DFT results

Stillinger-Weber (force field) run on wurtzite CdTe finished: lowest zone-center optical phonon frequency (negative if imaginary) = 53.40 cm⁻¹
MACE-MPA-0 (machine-learned potential) run on hexagonal Ge1 O1 Sc1 Ta1 [#187] finished: lowest zone-center optical phonon frequency (negative if imaginary) = 41.67 cm⁻¹
RPBE run on tetragonal gallium aluminum antimonide GaAlSb₂ [#115] finished: lowest zone-center optical phonon frequency (negative if imaginary) = 61.29 cm⁻¹
PBE+D3(BJ) run on Mo2Se3Te [P3m1], -1.6% biaxial strain in the (0001) plane finished: lowest zone-center optical phonon frequency (negative if imaginary) = 31.35 cm⁻¹
PBEsol run on B3Sb2As [Imm2], +1.5% biaxial strain in the (001) plane finished: lowest zone-center optical phonon frequency (negative if imaginary) = 123.3 cm⁻¹
PBE run on NbPO5 [P4/nmm], -3% biaxial strain in the (001) plane finished: lowest zone-center optical phonon frequency (negative if imaginary) = -90.41 cm⁻¹
PBEsol run on cubic Ta₂MoLi intermetallic [#225] finished: lowest zone-center optical phonon frequency (negative if imaginary) = 106.0 cm⁻¹
PBEsol run on cubic Al4 As1 P3 [#215] finished: lowest zone-center optical phonon frequency (negative if imaginary) = 113.5 cm⁻¹, signed birefringence (nε − nω) = 0.000
rev-vdW-DF2 run on hexagonal Si1 Sn1 [#186] finished: lowest zone-center optical phonon frequency (negative if imaginary) = 48.30 cm⁻¹
PET-OMat-S (machine-learned potential) run on trigonal TiMoAl intermetallic [#156] finished: lowest zone-center optical phonon frequency (negative if imaginary) = -85.77 cm⁻¹
GFN1-xTB (tight binding) run on trigonal Ge2 Si3 Sn1 [#156], ε_biax = +1% in the (0001) plane finished: lowest zone-center optical phonon frequency (negative if imaginary) = 39.14 cm⁻¹
PET-OMAD-S (machine-learned potential) run on Cs2SnI6 [Fm-3m], +1% uniaxial strain along [001] finished: lowest zone-center optical phonon frequency (negative if imaginary) = 12.32 cm⁻¹
GFN1-xTB (tight binding) run on rhombohedral Bi2Se3 [R-3m] finished: lowest zone-center optical phonon frequency (negative if imaginary) = 46.17 cm⁻¹
PBE run on monoclinic magnesium zinc oxide Mg₃ZnO₄ [#11] finished: lowest zone-center optical phonon frequency (negative if imaginary) = 117.1 cm⁻¹, average high-frequency dielectric constant = 3.600
PBE+D3 run on MgZnO2 [Cmmm], +0.8% biaxial strain in the (001) plane finished: lowest zone-center optical phonon frequency (negative if imaginary) = 66.06 cm⁻¹
PET-MAD-S 1.6 (machine-learned potential) run on tantalum platinum sulfide TaPtS₄, two-dimensional crystal, ε_biax = +3% in plane finished: lowest zone-center optical phonon frequency (negative if imaginary) = -57.64 cm⁻¹
PET-OMat-S (machine-learned potential) run on tetragonal NiCdZn₂ intermetallic [#123] finished: lowest zone-center optical phonon frequency (negative if imaginary) = 58.75 cm⁻¹
PBEsol run on cubic Al4 As3 P1 [#215], uniaxial [001] strain of +2% finished: lowest zone-center optical phonon frequency (negative if imaginary) = 95.12 cm⁻¹
PBEsol run on hcp Ru [#194] finished: lowest zone-center optical phonon frequency (negative if imaginary) = 201.4 cm⁻¹
PET-OMat-S (machine-learned potential) run on cubic niobium nickel silicide NbNiSi [#216] finished: lowest zone-center optical phonon frequency (negative if imaginary) = 246.2 cm⁻¹
PBEsol run on tetragonal potassium nickel oxide K₂NiO₂ [#139], ε_biax = -2% in the (001) plane finished: lowest zone-center optical phonon frequency (negative if imaginary) = 91.51 cm⁻¹
SevenNet-0 (machine-learned potential) run on rhombohedral Ge1 Si6 Sn1 [#160], ε_biax = +1.2% in the (0001) plane finished: lowest zone-center optical phonon frequency (negative if imaginary) = 106.4 cm⁻¹
MACE-MPA-0+D3(BJ) (machine-learned potential) run on berndtite (SnS₂) [#164], [112̄0], [0001] shear strain component = +2.25% finished: lowest zone-center optical phonon frequency (negative if imaginary) = 198.6 cm⁻¹
PET-MAD-S 1.6 (machine-learned potential) run on trigonal Cd5 Hg1 Se2 Te4 [#156] finished: lowest zone-center optical phonon frequency (negative if imaginary) = 10.68 cm⁻¹
r2SCAN run on CsCl-type TiRu, uniaxial [110] strain of -1.2% finished: lowest zone-center optical phonon frequency (negative if imaginary) = 228.4 cm⁻¹
PET-OMat-S (machine-learned potential) run on Cd2SSe, sheet, on the lattice of Sn2SSe finished: lowest zone-center optical phonon frequency (negative if imaginary) = -108.3 cm⁻¹
r2SCAN run on hexagonal strontium gold arsenide SrAuAs [#194], ε_biax = +3% in the (101̄0) plane (remark: doubtful: the k-mesh, or the interpolation on it, may be too coarse) finished: lowest zone-center optical phonon frequency (negative if imaginary) = 43.50 cm⁻¹
PET-OMAD-S (machine-learned potential) run on cubic Cl6 Cs2 Te1 [#225], same cell size and shape as Rb₂TeCl₆ finished: lowest zone-center optical phonon frequency (negative if imaginary) = 49.41 cm⁻¹
MACE-MPA-0 (machine-learned potential) run on Na2MgSn [P63/mmc] finished: lowest zone-center optical phonon frequency (negative if imaginary) = 46.13 cm⁻¹
PBEsol run on trigonal calcium cadmium phosphide CaCd₂P₂ [#164], +1.6% uniaxial deformation along [112̄0], cell otherwise fixed finished: lowest zone-center optical phonon frequency (negative if imaginary) = 73.66 cm⁻¹
SevenNet-0+D3(BJ) (machine-learned potential) run on rhombohedral silver lanthanum oxide AgLaO₂ [#166], same cell size and shape as NaLaO₂ finished: lowest zone-center optical phonon frequency (negative if imaginary) = 47.71 cm⁻¹
PET-OMat-S (machine-learned potential) run on cubic barium titanium tin oxide Ba₂TiSnO₆ [#225], ε_biax = -1.2% in the (001) plane finished: lowest zone-center optical phonon frequency (negative if imaginary) = 118.8 cm⁻¹